crystal  symmetry  theory  result
CaIrIn<sub>5</sub>  P4/mmm, #123  DFT-r2SCAN  ħω_p 4.72 eV; rms band velocity at the Fermi level 7.79 ×10⁵ m/s; bulk resistivity × electron mean free path 18.3 ×10⁻¹⁶ Ω m²; minimum plasma frequency 4.37 eV; maximum plasma frequency 4.88 eV; best-axis ρλ 16.9 ×10⁻¹⁶ Ω m²
KCuUSe<sub>3</sub>  Cmcm, #63  r2SCAN+rVV10  Cu local moment -0.05 μ_B; U local moment 2.01 μ_B
Ta2PtTe6  C2/m  r2SCAN+rVV10  reflectivity for light of wavelength 450 nm 39 %; reflectivity for light of wavelength 550 nm 39 %; reflectivity for light of wavelength 633 nm 42 %; reflectivity for light of wavelength 650 nm 42 %
LaPtAl  Pnma, #62  DFT-r2SCAN  colour parameter L* 76; CIELAB a* 1; b* 3; CIE 1976 a,b chroma 3
Sc<sub>4</sub>RuAl  F-43m, #216  DFT-r2SCAN  calculated density 4.12 g/cm^3
Ba<sub>2</sub>ZnAl<sub>7</sub>  P-4m2, #115  DFT-r2SCAN  reflectivity for light of wavelength 450 nm 63 %; reflectivity for light of wavelength 550 nm 60 %; reflectivity for light of wavelength 633 nm 59 %; reflectivity for light of wavelength 650 nm 59 %
Ta11O2  P1  DFT-r2SCAN  first-neighbor distance r(Ta–O) 2.04 Å; distance between nearest tantalum atoms 2.69 Å
K2Nb3Cl9  C2/m  r2SCAN+rVV10  C<sub>46</sub> -0.7 GPa
CaRhAlSi<sub>2</sub>  I-4m2, #119  DFT-r2SCAN  per-atom electron population of the occupied Rh(4d) states 8.5; centre of gravity of the occupied Rh 4d states with respect to the Fermi energy -2.81 eV; per-atom electron population of the occupied Al(3p) states 2.3; centre of gravity of the occupied Al 3p states with respect to the Fermi energy -4.45 eV; per-atom electron population of the occupied Si(3p) states 3.2; centre of gravity of the occupied Si 3p states with respect to the Fermi energy -3.47 eV
La<sub>2</sub>Hf<sub>2</sub>O<sub>5</sub>S<sub>2</sub>  I4/mmm, #139  DFT-r2SCAN  rigidity modulus 57.1 GPa; E 150 GPa; Poisson's coefficient ν 0.31; calculated density 6.62 g/cm^3; bulk modulus 130 GPa; elastic anisotropy index Aᵁ 0.69
C<sub>4</sub>H<sub>8</sub>N<sub>12</sub>O<sub>6</sub>  P2<sub>1</sub>/c, #14  r2SCAN+rVV10  first-neighbor distance r(H–N) 1.02 Å; first-neighbor distance r(C–H) 1.08 Å; distance between nearest nitrogen atoms 1.25 Å; first-neighbor distance r(O–N) 1.25 Å; first-neighbor distance r(C–N) 1.29 Å
FeNiGe<sub>4</sub>  I4/mcm, #140  DFT-r2SCAN  colour parameter L* 80; CIELAB a* 1; b* 2; CIE 1976 a,b chroma 2